- Mg3V4Ru8Ge (Pm-3m): PBEsol bulk modulus 226 GPa
- SrPbAl4O2(BO3)4 (P-1): r²SCAN net magnetization 0.0 μB/atom
- eta-Ti4Ni2N: r²SCAN shear modulus 96 GPa, Young's modulus 248 GPa
- monoclinic O11 Sb8 (Cm, No. 8): G₀W₀@r2SCAN (with r2SCAN's spin-orbit coupling added) calculated min. direct gap (G0W0, incl. SOC) 3.38 eV, calculated difference between the direct and fundamental band gaps (G0W0+SOC) 0.18 eV